* pyrochlore Lu2Zr2O7 in No. 227: HSE06 hybrid DFT lattice parameter a 10.40 angstrom, ρ 7.615 g cm⁻³, average distance from each atom to its closest neighbor 2.119 angstrom
* wurtz-kesterite Ag2ZnSiS4, ε_[001] = -1%, uniaxial: r²SCAN+D3(BJ) atomic volume 20 Å³/atom
* Al1 C2 Zr5 in No. 187: WC (remark: doubtful: it includes the strain energy of another functional's geometry) formation energy per atom -0.6 eV per atom
* Sn1 Zr2 in No. 194: optB88-vdW formation energy per atom -0.5 eV per atom
* Cu1 Ga1 Hg2 Te4 in No. 8: MACE-MPA-0 (machine-learned potential) formation energy per atom -0.2 eV per atom
* Fe6ZnSi in P4/mmm, on the lattice of Fe6SnSi: PBEsol+SOC D(E) averaged from about 0.2 eV below to about 0.2 eV above EF 0.886 states/eV per atom, largest atomic spin magnetic moment 2.457 Bohr magnetons, magnitude of the largest atomic orbital magnetic moment 0.065 Bohr magnetons
* B1 In2 P3 in No. 119: DFT (PBEsol) minimum optical phonon frequency ω_min at the Γ point (imaginary modes negative) 51.48 1/cm, directionally averaged lattice thermal conductivity κL at 300 K 11.43 W m-1 K-1, average lattice thermal conductivity of the isotopically pure crystal at 300 K 11.47 W m-1 K-1
* P2 Sc1 Ti1 in No. 141, in the ScHfP2 lattice: PBEsol+DMFT largest long-lived d-shell local moment in the paramagnetic state 0.214 Bohr magnetons, largest instantaneous d-electron local moment 1.588 Bohr magnetons, quasiparticle mass enhancement factor m*/mb 1.201